First-principles data

Crystal & Symmetry & Case & Method & Remark & Result \\
\hline
(0001)-oriented α-Al2O3 with its surface hydroxylated to 15.3 bridging OH per nm² & - & C atom (in a molecule with no bond to the surface; bonded to 3 H and C; one of 2 alike) of intact adsorbed iPrOH, coverage 0.73 per nm² & r2SCAN ΔSCF on r2SCAN+rVV10 geometries & not checked against measurements & core-level C 1s binding-energy shift (relative to C bonded to 3 H and C in gaseous iPrOH) -0.95 eV; initial-state part of the C 1s shift (relative to C bonded to 3 H and C in gaseous iPrOH) -0.02 eV; final-state (screening) part of the C 1s shift (relative to C bonded to 3 H and C in gaseous iPrOH) -0.93 eV \\
anatase TiO2 with 1 In for Ti and 1 Sb for Ti in 8 formula units & - & lowest arrangement found, stress-free, space group P1 & r2SCAN+rVV10 & not checked against measurements & In effective coordination number 5.9; maximum deviation of indium from its ideal crystallographic position 0.04 Å; mean bond distance around Sb 1.974 Å; minimum bond length around Sb 1.958 Å; Sb effective coordination number 6; maximum deviation of antimony from its ideal crystallographic position 0.06 Å \\
hydroxylated α-cristobalite SiO2(101) (single silanols, 4.9 OH/nm²) & - & surface O atom (bonded to Si, and to Ta of the adsorbate; 0.3 Å below the adsorbate-free surface's top heavy atom) beside the adsorbed product of the step O-H* + TaCl5 → O-TaCl4* + HCl, coverage 0.61 per nm² & r2SCAN ΔSCF on r2SCAN+rVV10 geometries & its lab check passed, but had no case like this; the product may have lower forms & oxygen 1s ionisation energy referred to the adsorbate-free surface's vacuum level after calibration against a single measured line 537.44 eV; ΔBE(O 1s) vs. the substrate peak -0.53 eV; O 1s CLS in the initial-state approximation, relative to the substrate peak 0.48 eV; core-hole screening contribution to the O 1s BE shift relative to the substrate signal -1.01 eV \\
clean Ru(0001) surface & - & reaction [C6H17N2Si]* + Ru(PhEt)(Et-chd) → [C6H17N2Si]Ru(PhEt)* + Et-chd (Ru(PhEt)(Et-chd) = (1-ethyl-1,4-cyclohexadiene)(ethylbenzene)ruthenium) at a full inhibitor layer of bis(dimethylamino)dimethylsilane (bound by SiMe2(NMe2)2 → SiC6H17N2* + ½ H2; 1.9 per nm²), 1.57 nm² cell & r2SCAN+rVV10 & not checked against measurements; from a constrained structure, not a true saddle & transition-state energy referenced to the reactants at infinite separation 2.16 eV; activation energy from the adsorbed state 2.94 eV \\
amorphous gallium zinc oxide with an atomic Ga:Zn ratio of 1:5 & - & O atom (bonded to 2 Ga and 1 Zn at 1.86 to 2.00 Å), defect-free, quenched sample 1 & r2SCAN & such values missed their lab check; a learned potential made the glass & ¹⁷O QCC (C_Q) 4.15 MHz; quadrupole asymmetry parameter η 0.26 \\
B-Ta2O5 & - & Re(Ta) defect & HSE06 & - & distance between Re and its nearest neighbor O in the -1 charge state 1.91 Å; distance of the Re atom from the lattice site, charge -1 0.12 Å; distance between Re and its nearest neighbor O in the -2 charge state 1.95 Å; distance of the Re atom from the lattice site, charge -2 0.27 Å; distance between Re and its nearest neighbor O in the -3 charge state 1.97 Å; distance of the Re atom from the lattice site, charge -3 0.35 Å \\
unsupported (010) nanosheet comprising 6 cationic layers of orthorhombic Pca21-HfO2 & - & polar axis c, with 1 HCl taken up on each face per 26 Å² cell & one-shot HSE06 on r2SCAN+rVV10 orbitals and geometries & not checked against measurements; sensitive to the arrangement of H & ionization energy shift with respect to the bare film (referenced to the bulk band edge, average of both faces) 0.67 eV \\
hydroxylated m-ZrO2(-111) with 4.5 bridging OH/nm² & - & dimethylbis(methylcyclopentadienyl)hafnium adsorbed, 1.33 nm² cell, gas at 10 Pa & transition-state theory on ωB97M-V//r2SCAN+rVV10 & not checked against measurements & log₁₀ of the equilibrium fractional surface coverage of the undissociated molecule at 250 °C, reactions excluded -2.9 \\
thermal atomic layer deposition of Mo on Mo(111) from MoCl4 and H2, with MoCl4 dosed first & - & doses: 10 Pa for 2 s then 100 Pa for 10 s, with 5 s purges & a mean-field microkinetic model on RPBE//rev-vdW-DF2 (worse than guessing on published processes) & this model missed its lab check; near this end, etching may be this functional's error & ALD process window, max. temperature (50–400 °C scanned) 350 °C \\
OH adsorbed on unsupported graphene & - & coverage 0.77 per nm², intact & r2SCAN+rVV10 & not checked against measurements & ΔE_ads (negative means binding) -0.58 eV \\
antipolar Pbca-ZrO2 with 6.25% of the host cations replaced by indium and 6.25% by niobium & - & stress-free, one quasi-random Zr28In2Nb2O64 cell & r2SCAN & not checked against measurements & shortest pseudocubic lattice parameter 5.038 Å; intermediate pseudocubic lattice constant 5.094 Å; longest edge of the pseudocubic cell 5.262 Å \\
dissociative electron capture by Ru(OAc) in the gas phase to form Ru⁻ and OAc & - & - & CCSD(T)//ωB97X-D3(BJ) & not checked against measurements; an atom's spin-orbit lowering may be too small & 0 K thermochemical limit for the reaction 2.66 eV \\
β-Si3N4 & P63/m & interstitial N, net spin 1 μB at charge 0 and 0 μB at charge -1, in a metastable form at charge -1 & HSE06 + one-dimensional multiphonon theory & from an extrapolated curve; other routes probably dominate; such values missed their lab check badly, and real capture can be far faster & σp (direct multiphonon, 300 K, q = -1) 1.3e-19 cm²; σp (direct multiphonon, 150 K, q = -1) 1.5e-19 cm²; σp (direct multiphonon, 450 K, q = -1) 2.4e-19 cm²; hole trapping coefficient at 300 K via direct multiphonon emission, trap charge state -1 prior to capture 1.5e-12 cm³/s; local Arrhenius activation energy of the cross-section for capturing a hole at charge -1, near 300 K 0.02 eV \\
NH2⁻ formation from gaseous SeBr(NH2) by electron-induced ion-pair dissociation, leaving SeBr⁺ & - & - & CCSD(T)//ωB97X-D3(BJ) & not checked against measurements & 0 K thermochemical limit for the reaction 10.91 eV \\
gas-phase dissociative ionization e⁻ + HfCp2(NH2) → HfCp(NH2)⁺ + Cp + 2 e⁻ & - & - & r2SCAN-D4//ωB97X-D3(BJ) & not checked against measurements & 0 K thermochemical limit for the reaction 10.50 eV \\
amorphous indium zinc oxide with an atomic In:Zn ratio of 1:3 & - & O atom (bonded to 1 In and 3 Zn; 3.07 Å from the defect) at an O vacancy (charge 0; the missing O was bonded to 2 In and 2 Zn; nearest metals Zn at 1.6 Å, In at 2.0 Å, Zn at 2.2 Å, In at 2.6 Å and Zn at 2.7 Å) & r2SCAN & not checked against measurements; a learned potential made the glass; it may ionize in a larger cell; with the core hole its sign may differ & initial-state contribution to the O 1s binding energy shift from the average over O atoms in the defect-free film 0.58 eV; initial-state contribution to the O 1s binding energy shift, referenced to the same atom with no defect present 0.00 eV \\